DD-PBE0 gives interstitial O in a-InGaZnO4 cooled at a rate of 3 K ps⁻¹ (site forming a peroxide in charge state 0, one O bonded to Ga (1.92 Å) and In (2.22 Å), the other to Ga (1.94 Å) and In (2.14 Å)) (remark: a learned potential made the glass; not checked against measurements, and a related check on crystals missed; one site in one model) a transition level ε(0/-2) measured down from the CBM of 1.03 eV and a transition level ε(0/-2) measured from the VBM of 2.48 eV.